Q: What does LAK on r2SCAN geometries give for a Ga atom (neighbours O at 1.81, 1.83 and 1.83 Å; nearest metal Zn at 2.91 Å; 1.77 Å from the defect) with the most spin in its sphere at an O vacancy with one H 4.0 Å away (charge 0; as H on metal; the missing O was bonded to 2 In and 2 Zn; the metals nearest to the vacant site are Ga at 1.8 Å, In at 2.0 Å, Zn at 2.1 Å, Zn at 2.8 Å and Zn at 3.3 Å) in amorphous In-Ga-Zn-O (In:Ga:Zn = 1:1:2) (remark: not checked against measurements; a learned potential made the glass; the isotropic part lacks core polarization; this form is never the stable one in HSE06)?
A: The isotropic hyperfine coupling a_iso of gallium-69 is 813 MHz, the principal value of A(⁶⁹Ga) with the smallest magnitude is 754 MHz, the intermediate-magnitude principal component of the gallium-69 hyperfine interaction is 756 MHz and the ⁶⁹Ga HFC tensor principal value of greatest magnitude is 927 MHz.

Task: estimate the PBEsol on HSE06 geometries result for a defect pair of interstitial H and interstitial H in c-BN (charge +1, spin 1/2, about C3v symmetry, nucleus: B with 4 N at 1.51 to 1.61 Å and 1 H at 1.57 Å, 1.57 Å from the atom with the most spin, mean of 3 alike) (remark: this charge is never the stable one).
Answer: isotropic hyperfine parameter a for ¹¹B 32.6 MHz, A_dip(¹¹B) (A∥ = A_iso + 2A_dip) 1.38 MHz, C_Q(¹¹B) -0.67 MHz and Voronoi atomic spin population ρ 0.012 electrons

Task: estimate the r2SCAN ΔSCF on r2SCAN+rVV10 geometries result for a C atom (in C4F5; bonded to 2 C, and to O of the surface) of reacted hexafluorobutadiene (split into C4F5 (on Hf and O) and F (on Hf)) on monoclinic HfO2(001) after fluorination, with 7.6 F atoms/nm² in bridge sites (adsorbate coverage of 0.95 per nm²) (remark: its lab check passed, but had no case like this; one of several forms of this termination; the surface is metastable, as it has a lower form; other products may be lower).
Answer: C 1s binding energy (referenced to the vacuum level of the adsorbate-free surface, calibrated to one measured line) 292.74 eV

Task: estimate the r2SCAN+rVV10 result for a shorted capacitor of tetragonal (P4mm) BaTiO3 (001) on SrO-ended SrRuO3(001) and under Ag(001) (17 cation planes thick, ending in TiO2, cubic perovskite SrRuO3 and fcc Ag strained to fit the film, abrupt single-domain model, polarized away from the top interface, reached by spontaneous reversal from the opposite polarity) (remark: not checked against measurements; sensitive to spin; carriers spilled into the film in r2SCAN+rVV10, so barriers and fields reflect a pinned band edge, not the interface).
Answer: displacement field D in the middle of the film 35.8 μC/cm²